Simulation summary

## TaW₂MoSe₈ in Pmm2, no. 25, (010) biaxial strain, ε = +2%
PBE+D3(BJ) results
longest Se bond length in the first coordination shell: 2.593 angstrom
lattice strain perpendicular to the (010) planes: -0.668 %